DFT results

Hf(NO3)4 adsorbed on a-Al2O3 with a surface OH coverage of 7.2 per nm² (surface cell area 1.11 nm², p = 10 Pa) was studied in transition-state theory on rev-vdW-DF2//r2SCAN+rVV10 (remark: not checked against measurements; includes a surface proton's move; one patch of a glass that a learned potential made; the slab has a lower form), where its log10(θ) at adsorption-desorption equilibrium for the intact molecule, 250 °C, reactions ignored equals 0.0.
Within transition-state theory on optB88-vdW//r2SCAN+rVV10, RuO4 adsorbed on a full inhibitor layer of hexafluoroacetylacetone (enol) (bound by Hhfac → C5HO2F6* + ½ H2; 2.5 per nm²), less one molecule per cell, on bare Ru(0001) (1.57 nm² cell, gas at 10 Pa) (remark: not checked against measurements; with estimated vibrations) is found to have a log10(θ) at adsorption-desorption equilibrium for the intact molecule, 250 °C, reactions ignored of 0.0.
H2O adsorbed on a full inhibitor layer of butylphosphonic acid (bound by BuPO3H2 + OH* → PC4H10O3* + H2O; 3.4 per nm²) on a-SiO2 with a surface OH coverage of 4.1 per nm² (surface cell area 1.45 nm², p = 10 Pa) was studied in transition-state theory on HSE06-D3(BJ)//r2SCAN+rVV10 (remark: r2SCAN+rVV10 missed its lab check on layers' densities and losses; one patch of a glass that a learned potential made; the slab has a lower form), where its log10(θ) at adsorption-desorption equilibrium for the intact molecule, 250 °C, reactions ignored equals -4.1.
Bis(cyclopentadienyl)ruthenium adsorbed on a full inhibitor layer of aniline (bound by aniline → C6H6N* + ½ H2; 5.4 per nm²) on pristine Cu(111) (surface cell area 1.48 nm², p = 10 Pa) was studied in transition-state theory on r2SCAN+rVV10 (remark: not checked against measurements; with estimated vibrations), where its log10(θ) at adsorption-desorption equilibrium for the intact molecule, 250 °C, reactions ignored equals -8.8.
Within transition-state theory on optB88-vdW//r2SCAN+rVV10, MoO2Cl2 adsorbed on a full inhibitor layer of bis(dimethylamino)dimethylsilane (bound by SiMe2(NMe2)2 + H* → SiC4H12N* + C2H7N; 3.1 per nm²), less one molecule per cell, on a-Ta2O5 with a surface OH coverage of 4.7 per nm² (surface cell area 1.27 nm², p = 10 Pa) (remark: not checked against measurements; a better pose may have been missed; one patch of a glass that a learned potential made; the slab has a lower form; with estimated vibrations) is found to have a log10(θ) at adsorption-desorption equilibrium for the intact molecule, 400 °C, reactions ignored of -9.0.
(cyclopentadienyl)tris(dimethylamido)hafnium adsorbed on a full inhibitor layer of (dimethylamino)trimethylsilane (bound by SiMe3(NMe2) + H* → SiC3H9* + C2H7N; 2.5 per nm²), less one molecule per cell, on a-HfO2 with a surface OH coverage of 6.7 per nm² (surface cell area 1.19 nm², p = 10 Pa) was studied in transition-state theory on HSE06-D3(BJ)//r2SCAN+rVV10 (remark: not checked against measurements; one patch of a glass that a learned potential made; with estimated vibrations), where its log10(θ) at adsorption-desorption equilibrium for the intact molecule, 250 °C, reactions ignored equals -3.4.
Diethyl sulfide adsorbed on pristine Mo(110) (surface cell area 1.12 nm², p = 10 Pa) was studied in transition-state theory on optB88-vdW//r2SCAN+rVV10 (remark: not checked against measurements), where its log10(θ) at adsorption-desorption equilibrium for the intact molecule, 250 °C, reactions ignored equals 0.0.
HCOOH adsorbed on amorphous Si3N4 with 4.3 NH2 and 4.3 NH per nm² (1.16 nm² cell, gas at 10 Pa) was studied in transition-state theory on rev-vdW-DF2//r2SCAN+rVV10 (remark: not checked against measurements; one patch of a glass that a learned potential made; the slab has a lower form), where its log10(θ) at adsorption-desorption equilibrium for the intact molecule, 250 °C, reactions ignored equals -4.5.